Simulation summary

When a (11-20) slab of Al$_{3}$NPAs (No. 156) (slab thickness = 5.5 Å) is calculated with r2SCAN meta-GGA, the E$_{vac}$ − E$_{VBM}$ is 5.44 eV.

We ran DFT (PBE) on a 2D form of ordered MoTe$_{0.25}$Se$_{1.75}$ (remark: doubtful) and found that its E$_{vac}$ − E$_{VBM}$ is 5.36 eV.